Computed values

compound  symmetry  system  theory  remark  result
Cs2BiSbS4  R3m  2 + 2 superlattice  HSE  -  heat of formation -0.71 eV/atom
Sr3CaCuAgSb2  Pmm2  1 + 1 superlattice  r²SCAN  -  mean atomic volume 29.6 Å3/atom
SrCaIr2O6  Amm2  1 + 1 superlattice  HSE  -  density of states within about 0.4 eV of the Fermi energy 0.245 states/eV per atom
Pd3S  Cmcm  -  r²SCAN  -  density of states within about 0.4 eV of the Fermi energy 0.497 states/eV per atom
Au2In2Bi  P-3m1  -  rMS-RPBEl  doubtful: it includes the strain energy of another functional's geometry  heat of formation -0.15 eV/atom
Hf2Zr2C2SeS  P-6m2  1 + 1 superlattice  LDA  -  density of states within about 0.4 eV of the Fermi energy 0.225 states/eV per atom
AgInS2  R3m  -  mTASK  -  density of states within about 0.4 eV of the Fermi energy 0.106 states/eV per atom
CdZnS2  R3m  -  LDA  doubtful: it includes the strain energy of another functional's geometry  heat of formation -0.75 eV/atom
Cu2SiGeAs2Te2  R3m  2 + 2 superlattice  HSE  -  theoretical E_gap 0.00 eV
TaSeS  R-3m  4 + 4 superlattice  r²SCAN-L  -  density of states within about 0.4 eV of the Fermi energy 0.496 states/eV per atom
Ca4Mg3Cd  Im-3m  -  mBEEF  -  theoretical E_gap 0.00 eV
Ni2ZrTi  P-1  4 + 4 superlattice  GGA-PBEsol  -  density of states within about 0.4 eV of the Fermi energy 0.864 states/eV per atom